Within DFT (r2SCAN), Zn migration by the interstitial mechanism in NiSi (space group Pnma) (axes b < a < c) (remark: not checked against measurements) is found to have an activation energy for migration in the [010] direction of 1.37 eV, a migration energy in the (100) plane of 1.57 eV, a barrier to long-range 3D migration of 1.77 eV and an E_sol of Zn at the highest saddle point (μ_Zn = E_bulk) of 3.70 eV. A molybdenum interstitial in rhombohedral AlF₃ was studied in r2SCAN with HSE06 band edges (remark: a lower state may be missing; an unsure finite-size correction; such peaks were too low in GaN), where its PL peak position for radiative electron capture by the +3 charge state equals 4.12 eV. dissociative electron attachment to gas-phase HfF(OH)₃ yielding Hf(OH)₃⁻ + F was studied in ωB97M-V//ωB97X-D3(BJ) (remark: not checked against measurements), where its thermochemical onset at 0 K equals 6.51 eV. Within LAK on r2SCAN geometries, an O atom (neighbours Zn at 2.06 Å (which has 4 O), In at 2.09 Å (6 O), In at 2.12 Å (5 O); 2.38 Å from the defect) at interstitial H (charge 0; as H on metal; nearest metals Zn at 1.7 Å, Zn at 1.9 Å, Zn at 2.7 Å, In at 3.0 Å and Zn at 3.1 Å) in amorphous In-Ga-Zn oxide (In:Ga:Zn = 3:1:2) (remark: a learned potential made the glass; the structure isn't a minimum in HSE06; this form is never the stable one in HSE06) is found to have an isotropic ¹⁷O hyperfine constant a_iso of -61.0 MHz, a principal ¹⁷O hyperfine coupling constant of smallest magnitude of -40.0 MHz, a ¹⁷O hyperfine principal value (intermediate in magnitude) of -40.0 MHz and a largest-magnitude principal value of the ¹⁷O hyperfine tensor of -102 MHz. the perovskite compound SrZrO₃ ((001) film at -2% biaxial strain, space group P21/m) was studied in HSE06 on r2SCAN+rVV10 geometries (remark: not checked against measurements), where its theoretical band gap E_g equals 5.42 eV. Within transition-state theory on r2SCAN+rVV10, (dimethylamino)trimethylsilane adsorbed on fully H-covered 4H-SiC(0001) with one adatom on each top Si site (0.98 nm² cell, gas at 10 Pa) (remark: not checked against measurements; on the hexagonally stacked one of this polytype's two terraces) is found to have a log10(equilibrium coverage) of the molecularly adsorbed species at 250 °C, as a fraction of sites and with reactions neglected of -9.3. Within ωB97M-V//ωB97X-D3(BJ), the gas-phase dissociation SnH3(tBu)⁺ → SnH2(tBu)⁺ + H (remark: not checked against measurements) is found to have a dissociation energy D_0 of 1.83 eV. Within HSE06 ΔSCF on r2SCAN+rVV10 geometries, a C atom (bonded to H, O and C, and to O of the surface) of intact adsorbed butanal on non-crystalline HfO₂ carrying 6.7 OH per nm² of surface (coverage 0.84 per nm²) (remark: its lab check passed, but had no case like this; one small patch, and a learned potential made the glass; a bond of the surface opens) is found to have a BE(C 1s) relative to E_vac of the surface prior to adsorption (single-line experimental calibration) of 292.44 eV. Within CCSD(T)//ωB97X-D3(BJ), gaseous BHI (name: hydridoiodoboron) is found to have an adiabatic ionisation energy of 7.25 eV. A C atom (in C3H10NSi; bonded to 3 H and Si; one of 3 alike) of reacted SiMe3(NHSiMe3) (split into C3H9Si (on O) and C3H10NSi (on Zr)) on bare monoclinic ZrO2(-111) (coverage 0.75 per nm²) was studied in r2SCAN on r2SCAN+rVV10 geometries (remark: other products may be lower), where its C Bader charge (ground state) equals -0.66 e, its Bader atomic charge q(C) in the core-hole final state, hole charge counted equals -1.39 e and its gain in QTAIM electron population of the adsorbate due to the core hole (exaggerates the charge transfer) equals 0.14. Within harmonic transition-state theory on r2SCAN+rVV10//rev-vdW-DF2, Ru(PF₂)(PF₃)₂(ads) → Ru(PF₂)(PF₃)(ads) + PF₃(ads) on Ru(0001) (remark: the same calculation in rev-vdW-DF2 missed its lab check on barriers; an earlier saddle may be higher) is found to have a log10(k_f/s⁻¹) at 200 °C of 9.5, a log10(k_f/s⁻¹) at 300 °C of 10.0, a log10(k_f/s⁻¹) at 400 °C of 10.4 and a log10 of the site-normalized backward rate constant in s⁻¹ at unit coverages, 300 °C of 5.8. Within r2SCAN+rVV10, a slab model of the tetragonal Hf₀.₅Zr₀.₅O₂ (001) surface (P42/nmc, free-standing, 4 cation layers) (indexed on a 3.6 × 3.6 × 5.2 Å cell, Hf and Zr in alternate planes, in-plane lattice relaxed, with areas as cut, bare) (remark: not checked against measurements; the film left that phase as it relaxed, and what it became depends on the search) is found to have an avg. bond length of surface O (CN = 2) of 1.97 angstrom, an avg. Bader charge of surface O (CN = 2) of -1.24 e, an avg. bond length of surface O (CN = 4) of 2.21 angstrom and an avg. Bader charge of surface O (CN = 4) of -1.37 e.